At the r²SCAN level, tetragonal Ge2Ru2Sc (P4/nmm) shows a magnetization M of 0.00 Bohr magnetons per atom.
At the r²SCAN+rVV10 level, tetragonal Hf3MgS6 (I4_1/amd) shows a magnetization M of 0.00 Bohr magnetons per atom.
At the r²SCAN level, rhombohedral HfKTe2 (R-3m) shows a magnetization M of 0.00 Bohr magnetons per atom.
According to r²SCAN, BeNb2O4 (P63/mmc) has a magnetization M of 0.00 Bohr magnetons per atom.
At the r²SCAN+rVV10 level, chalcopyrite Ga0.5Al0.5N shows a magnetization M of 0.00 Bohr magnetons per atom.
According to r²SCAN, cubic CuZnZr2 (Fm-3m) (remark: the magnetic order is undecided) has a magnetization M of 0.00 Bohr magnetons per atom.
According to r²SCAN, hexagonal CuTa2Zn3 (P6_3/mmc) (remark: the magnetic order is undecided) has a magnetization M of 0.08 Bohr magnetons per atom.
According to r²SCAN, CrTiO2N (Cc) has a magnetization M of 0.00 Bohr magnetons per atom.
At the vdW-DF-cx level, Ba3LaTl2Pb6 (P-3m1) shows a magnetization M of 0.00 Bohr magnetons per atom.
At the r²SCAN+U level, triclinic CuF6Sn (P-1) shows a magnetization M of 0.00 Bohr magnetons per atom.
According to HSE06+D3, Li2Pb2Te3 (R-3m) has a magnetization M of 0.00 Bohr magnetons per atom.
At the r²SCAN+rVV10 level, tetragonal As2Lu3Se (I4/mmm) shows a magnetization M of 0.00 Bohr magnetons per atom.
According to HSE06+D3, hexagonal BaTe2 (P6_3/mmc) has a magnetization M of 0.00 Bohr magnetons per atom.
According to r²SCAN+rVV10, Ti2SeS3 (P-3m1) has a magnetization M of 0.00 Bohr magnetons per atom.
According to r²SCAN, triclinic Cd2O8Te3 (P1) has a magnetization M of 0.00 Bohr magnetons per atom.
According to r²SCAN+rVV10, TaOF2 (P4/mmm) has a magnetization M of 0.00 Bohr magnetons per atom.
At the r²SCAN+rVV10 level, rhombohedral K2O3Sn2 (R32) shows a magnetization M of 0.00 Bohr magnetons per atom.
According to r²SCAN, RbK3Mg2Sb2 (P4mm) (remark: the magnetic order is undecided) has a magnetization M of 0.00 Bohr magnetons per atom.
At the HSE level, cubic K2NbO6Sb (Fm-3m) shows a magnetization M of 0.00 Bohr magnetons per atom.
According to r²SCAN, LiTaRe4 (F-43m) has a magnetization M of 0.00 Bohr magnetons per atom.
At the r²SCAN+rVV10 level, rhombohedral CaPbSe2 (R-3m) shows a magnetization M of 0.00 Bohr magnetons per atom.
At the HSEsol level, monoclinic In4MgSe7 (C2) shows a magnetization M of 0.00 Bohr magnetons per atom.
According to r²SCAN, titanite-type AlCaO5Ta has a magnetization M of 0.00 Bohr magnetons per atom.
According to r²SCAN, orthorhombic Be2O7Si2Sr (Pmn2_1) has a magnetization M of 0.00 Bohr magnetons per atom.
At the r²SCAN level, orthorhombic CoFe2Rh (Pmma) shows a magnetization M of 2.31 Bohr magnetons per atom.
According to r²SCAN, orthorhombic Au2BaS4Si (I222) has a magnetization M of 0.00 Bohr magnetons per atom.
According to r²SCAN+rVV10, GaSbS (Pbam) has a magnetization M of 0.00 Bohr magnetons per atom.
At the r²SCAN level, bcc Zn shows a magnetization M of 0.00 Bohr magnetons per atom.
According to HSE, orthorhombic Bi2Te3 (Fddd) has a magnetization M of 0.00 Bohr magnetons per atom.
At the r²SCAN level, Zn3BeTe4 (P-43m) shows a magnetization M of 0.00 Bohr magnetons per atom.
At the r²SCAN level, orthorhombic NaO3Sb (Cmcm) shows a magnetization M of 0.00 Bohr magnetons per atom.
At the rev-vdW-DF2 level, vacancy-ordered double perovskite Cl6Cs2Te (Fm-3m) shows a magnetization M of 0.00 Bohr magnetons per atom.